Compound & Space group & System & Functional & Remark & Result & measured \\
\hline
Nb$_{4}$NiInC$_{2}$ & P$\bar{6}$m2, hexagonal & neutral point defect Nb$_{\mathrm{i}}$, simulation box of 32 atoms & HISS & - & density of electronic states g(E) within roughly 0.4 eV on either side of the Fermi level 0.379 states/eV per atom & - \\
Zr$_{2}$ZnIn & Pmmm, orthorhombic & (110) surface, 9.9 Å thin film & DFT (PBEsol) & - & work function Φ 4.21 eV & - \\
Ga₂MnO₈W & #65 & - & EV93 & - & largest atomic spin magnetic moment 2.741 μB & - \\
Pb3Cd4S5Se2 & P1 & Sn substituting for Pb (site 3 of 3), 1 in 6 & hybrid DFT (HSE06) & doubtful: it includes the strain energy of another functional's geometry & substitutional energy 0.44 eV & - \\
Mn2SSe2 & R-3m & sheet, 1 layer & HSEsol & - & largest atomic spin magnetic moment 4.220 μB & - \\
CdHgSe$_{2}$ & Cm, monoclinic & - & hybrid DFT (HSE06) & - & calculated band-gap energy 0.60 eV & - \\
Sn$_{2}$S$_{3}$Te & Pm, monoclinic & point defect Ge$_{\mathrm{Sn}}$ (site 2 of 4), 1 out of 8 & r²SCAN+rVV10 & - & substitutional energy 1.10 eV & - \\
Cu$_{3}$Ag$_{4}$AuAl & Cm, monoclinic & - & EAM (force field) & - & incompressibility 127 GPa & - \\
LaMn4Al8 & C2/m & Pb substituting for Al (10-fold site), 1 in 16 & DFT (LDA) & not the ground state; doubtful: it includes the strain energy of another functional's geometry & substitutional energy 1.58 eV & - \\
AuBi2As & - & (11-20) film, about 10 Å thick (on the ordered crystal's own axes), with Cu for the outermost Au & hybrid DFT (HSE06) & - & calculated band-gap energy 0.00 eV & - \\
Sc$_{4}$Rh$_{2}$CuZn & R$\bar{3}$m, rhombohedral & - & MACE-MPA-0 (machine-learned potential) & without LO-TO splitting & maximum zone-center phonon frequency (no LO-TO splitting) 195 1/cm & - \\
Mn2CoIn & F-43m & Ni substituting for Co, 1 in 8 & r²SCAN+rVV10 & doubtful & substitutional energy -0.10 eV & - \\
In$_{3}$Ga$_{2}$As$_{4}$Sb & Cm, monoclinic & (010) surface, 6.4 Å thin film & HISS & - & EA 4.39 eV & - \\
GaF$_{3}$ & R$\bar{3}$m, rhombohedral & - & evGW0@r²SCAN & - & calculated band-gap energy 9.80 eV & GaF3 (rhombohedral, R-3c): band gap 9.6 eV \\
GaAl3N3Sb & - & neutral Sb vacancy in a sheet, 32-atom cell & DFT (PBEsol) & doubtful & work function Φ 4.44 eV & - \\
Cu$_{2}$SnCl$_{6}$ & - & 2D sheet & HSE12s & - & calculated widest gap in the density of states around E$_{F}$ 2.963 eV; calculated occupied-unoccupied gap 2.489 eV & - \\
Pt$_{5}$SSe$_{4}$Te$_{5}$ & P3m1, trigonal & neutral point defect V$_{\mathrm{Se}}$ (site 2 of 4), simulation box of 45 atoms & r²SCAN+rVV10 & - & density of electronic states g(E) within roughly 0.4 eV on either side of the Fermi level 0.326 states/eV per atom & - \\
FePd$_{2}$Zn & P4/mmm, tetragonal & (110) surface, 5.9 Å thin film & HSE12s & - & density of electronic states g(E) within roughly 0.2 eV on either side of the Fermi level 0.260 states/eV per atom; spin polarization near the Fermi level 4.45 %; largest atomic spin magnetic moment 3.646 μB & - \\
V3Cr5 & P4/mmm & - & MS-PBEl & - & density of electronic states g(E) within roughly 0.4 eV on either side of the Fermi level 0.712 states/eV per atom & - \\
MgHf2C & R3m & (11-20) surface, 6.5 Å film & DFT (PBEsol) & - & surface formation energy 2.09 J/m2 & - \\
Ca$_{4}$MgAg & P4/mmm, tetragonal & point defect Cd$_{\mathrm{Ag}}$, 1 out of 4 & DFT (LDA) & - & density of electronic states g(E) within roughly 0.4 eV on either side of the Fermi level 0.937 states/eV per atom & - \\
Rb$_{2}$TcF$_{6}$ & P$\bar{3}$m1, trigonal & neutral point defect V$_{\mathrm{F}}$, simulation box of 27 atoms & hybrid DFT (HSE06) & doubtful: the average over energy may be far from the value at the Fermi level itself, and can even change the other way & density of electronic states g(E) within roughly 0.4 eV on either side of the Fermi level 0.411 states/eV per atom & - \\
CdAlAsSe & R3m, rhombohedral & (11$\bar{2}$0) surface, 6.2 Å thin film & hybrid DFT (HSE06) & - & surface formation energy 0.54 J/m2 & - \\
RbAuSe & Cmcm, orthorhombic & (100) surface, 10.1 Å thin film & hybrid DFT (HSE06) & - & ionization potential (IP) 4.68 eV & - \\
Mo$_{3}$S$_{2}$Se$_{4}$ & - & neutral point defect V$_{\mathrm{Se}}$ (site 1 of 4) in a sheet, simulation box of 27 atoms & HISS & doubtful & ionization potential (IP) 5.94 eV & - \\
BaY$_{3}$Ru & - & film, in (001) orientation,, thickness ≈ 13 Å, indices referred to the ordered cell & DFT (PBEsol) & - & cell parameter a 6.083 Å; lattice parameter b 7.820 Å; ⟨d$_{NN}$⟩ 2.908 Å; thickness between the outermost atoms 11.69 Å & - \\
Ni9Zn2Sb & P4/mmm & As substituting for Sb, 1 in 4 & optPBE-vdW & doubtful: it includes the strain energy of another functional's geometry & substitutional energy -0.10 eV & - \\
YSiO & R$\bar{3}$m, rhombohedral & neutral point defect V$_{\mathrm{O}}$, simulation box of 24 atoms & DD-RSH-CAM & - & calculated occupied-unoccupied gap 0.712 eV & - \\
Ti2MoCu & P4/mmm & (110) surface, 8.9 Å film & vdW-DF2 & - & work function Φ 4.69 eV & - \\
TaNb$_{2}$Si$_{6}$ & C222, orthorhombic & - & DFT (r2SCAN) & - & incompressibility 188 GPa & - \\
SnSi5C2Ge4 & P1 & neutral Ge vacancy (site 2 of 4), 24-atom cell & GFN1-xTB (tight binding) & - & density of electronic states g(E) within roughly 0.4 eV on either side of the Fermi level 0.210 states/eV per atom & - \\
Ta$_{2}$VMn$_{3}$ & P6$_{3}$/mmc, hexagonal & - & SevenNet-0 (machine-learned potential) & - & E$_{f}$ -0.28 eV per atom & - \\